Calculations on Lu4BiO4Br in Imma (gap: HSE06, wavelength: 589, thickness: 500) with an independent-particle absorption spectrum (r2SCAN, shifted to HSE06's gap) yield a calculated blueshift of the optical absorption onset from the electronic band gap of 0.16 eV, a real part of the complex refractive index at 589 nm of 3.31 and a Δn(589 nm) of 1.355.